First-principles data

Compound & Symmetry & Functional & Result \\
\hline
CuNb2CS2 & P3m1, No. 156 & PBEsol & lowest optical phonon frequency at Γ (imaginary shown as negative) 98.99 1/cm \\
ordered Cd0.2Zn0.8S0.2Se0.8 & R3m, No. 160 & LDA & hole conductivity effective mass (directional harmonic mean) 0.269 m_0 \\
Al3GaN3As & Pm, No. 6 & PBEsol & lowest optical phonon frequency at Γ (imaginary shown as negative) 83.88 1/cm \\
TiTa3Si8 & C222, No. 21 & SCAN+rVV10 & average volume per atom 14.2 Å³/atom \\